Calculated properties

compound	space group	functional	result
CsMnFeF6 (cesium manganese iron fluoride)	Imma	r2SCAN+U	current spin polarization along the optimal direction 0.0 %; largest altermagnetic splitting between spin-up and spin-down bands 0.00 eV; average altermagnetic spin splitting 0.000 eV; energy of the lowest non-altermagnetic order relative to the lowest altermagnetic order -9.0 meV per magnetic atom
FeTaCl7 (iron tantalum chloride)	P42/mmc	r2SCAN+rVV10	current spin polarization along the optimal direction 0.0 %; largest altermagnetic splitting between spin-up and spin-down bands 0.00 eV; average altermagnetic spin splitting 0.000 eV; energy of the lowest non-altermagnetic order relative to the lowest altermagnetic order -3.6 meV per magnetic atom
KCu2F6 (potassium copper fluoride)	Ima2	r2SCAN meta-GGA	current spin polarization along the optimal direction 0.0 %; largest altermagnetic splitting between spin-up and spin-down bands 0.00 eV; average altermagnetic spin splitting 0.000 eV; energy of the lowest non-altermagnetic order relative to the lowest altermagnetic order -6.8 meV per magnetic atom
monoclinic sodium nickelate	-	r2SCAN+U+rVV10	current spin polarization along the optimal direction 0.0 %; largest altermagnetic splitting between spin-up and spin-down bands 0.00 eV; average altermagnetic spin splitting 0.000 eV
Ba2GdMoO6 (barium gadolinium molybdenum oxide)	C2/m	r2SCAN+U	current spin polarization along the optimal direction 0.0 %; largest altermagnetic splitting between spin-up and spin-down bands 0.00 eV; average altermagnetic spin splitting 0.000 eV
caesium silver iron chloride double perovskite	-	r2SCAN+U+rVV10	current spin polarization along the optimal direction 0.0 %; largest altermagnetic splitting between spin-up and spin-down bands 0.00 eV; average altermagnetic spin splitting 0.000 eV
double perovskite Ca2CrSbO6	-	r2SCAN+U	current spin polarization along the optimal direction 0.0 %; largest altermagnetic splitting between spin-up and spin-down bands 0.00 eV; average altermagnetic spin splitting 0.000 eV; energy of the lowest non-altermagnetic order relative to the lowest altermagnetic order -4.1 meV per magnetic atom
rutile iridium dioxide	-	r2SCAN+rVV10	current spin polarization along the optimal direction 0.0 %; largest altermagnetic splitting between spin-up and spin-down bands 0.00 eV; average altermagnetic spin splitting 0.000 eV
manganite (manganese(III) oxyhydroxide)	-	r2SCAN+U	current spin polarization along the optimal direction 0.0 %; largest altermagnetic splitting between spin-up and spin-down bands 0.00 eV; average altermagnetic spin splitting 0.000 eV; energy of the lowest non-altermagnetic order relative to the lowest altermagnetic order -43.3 meV per magnetic atom
NiCrO(PO4)	C2/c	r2SCAN+U	current spin polarization along the optimal direction 0.0 %; largest altermagnetic splitting between spin-up and spin-down bands 0.00 eV; average altermagnetic spin splitting 0.000 eV; energy of the lowest non-altermagnetic order relative to the lowest altermagnetic order -2.8 meV per magnetic atom
palladium(II,IV) fluoride	R-3	r2SCAN meta-GGA	current spin polarization along the optimal direction 0.0 %; largest altermagnetic splitting between spin-up and spin-down bands 0.00 eV; average altermagnetic spin splitting 0.000 eV
RbCuFeF6 (rubidium copper iron fluoride)	P1	r2SCAN meta-GGA	current spin polarization along the optimal direction 0.0 %; largest altermagnetic splitting between spin-up and spin-down bands 0.00 eV; average altermagnetic spin splitting 0.000 eV
CrVO4-type vanadium(III) orthophosphate	-	r2SCAN meta-GGA	current spin polarization along the optimal direction 0.0 %; largest altermagnetic splitting between spin-up and spin-down bands 0.00 eV; average altermagnetic spin splitting 0.000 eV; energy of the lowest non-altermagnetic order relative to the lowest altermagnetic order -3.9 meV per magnetic atom
CsMnO2 (cesium manganese oxide)	P41212	r2SCAN+U	current spin polarization along the optimal direction 0.0 %; largest altermagnetic splitting between spin-up and spin-down bands 0.00 eV; average altermagnetic spin splitting 0.000 eV; energy of the lowest non-altermagnetic order relative to the lowest altermagnetic order -184.0 meV per magnetic atom
Cr1 Fe1 H2 O4	P21	r2SCAN+U	current spin polarization along the optimal direction 0.0 %; largest altermagnetic splitting between spin-up and spin-down bands 0.00 eV; average altermagnetic spin splitting 0.000 eV; energy of the lowest non-altermagnetic order relative to the lowest altermagnetic order -17.3 meV per magnetic atom
RbCuMnSe2 (rubidium copper manganese selenide)	I-4m2	r2SCAN meta-GGA	current spin polarization along the optimal direction 0.0 %; largest altermagnetic splitting between spin-up and spin-down bands 0.00 eV; average altermagnetic spin splitting 0.000 eV